Computed values

## Cs2CrO4 (Cmc2_1)
r2SCAN results
formation energy per atom: -2.13 eV atom⁻¹
measured: Cs2CrO4 (Pnma): formation enthalpy -341.57 kcal/mol (298 K)

## Zr9Ta3Pd32Al14 (Cmm2)
r2SCAN results
formation energy per atom: -0.79 eV atom⁻¹

## ThHfO4 (P2/c)
r2SCAN+rVV10 results
formation energy per atom: -4.01 eV atom⁻¹

## eta-carbide-type Ti3Cr3O
r2SCAN results
formation energy per atom: -0.78 eV atom⁻¹

## Cs8PdI6 (P4/mmm)
r2SCAN+rVV10 results
formation energy per atom: -1.40 eV atom⁻¹

## ZnGaPS (Pmn2_1)
HSE06 results
formation energy per atom: -0.72 eV atom⁻¹

## Ba3Sr2Sc4NbO13 (P-1)
r2SCAN results
formation energy per atom: -3.35 eV atom⁻¹

## Al2Ti3N4 (P-3m1)
r2SCAN results
formation energy per atom: -1.52 eV atom⁻¹

## Y5GaS4 (I4/m)
r2SCAN results
formation energy per atom: -2.00 eV atom⁻¹

## PdWO4 (C2/c)
r2SCAN+U results
formation energy per atom: -1.54 eV atom⁻¹

## BaV2TeO8 (P2_1/c)
r2SCAN results
formation energy per atom: -2.40 eV atom⁻¹

## Ti2HSe (P4/nmm)
r2SCAN+rVV10 results
formation energy per atom: -0.85 eV atom⁻¹

## MnPd4In (P2_1/m)
r2SCAN results
formation energy per atom: -0.50 eV atom⁻¹

## IrMo2O6 (P4_2/mnm)
r2SCAN results
formation energy per atom: -1.71 eV atom⁻¹

## Cs2CaGeTe2Se2 (Fmm2)
HSE06+D3 results
formation energy per atom: -1.15 eV atom⁻¹

## RbCaAl3Si5O16 (P3)
r2SCAN+rVV10 results
formation energy per atom: -3.14 eV atom⁻¹